| compound | symmetry | functional | theoretical band gap E_g [eV] |
|---|---|---|---|
| Ga4AlP4Sb | Cm | HISS+SOC | 1.7 |